First-principles data

Hf5NbB4 (#83) | mBEEF | D(E) averaged from about 0.4 eV below to about 0.4 eV above EF 0.691 states/eV per atom | excess enthalpy over a mechanical mixture of P4/mbm Nb3B2 and P4/mbm Hf3B2 -11.69 meV atom⁻¹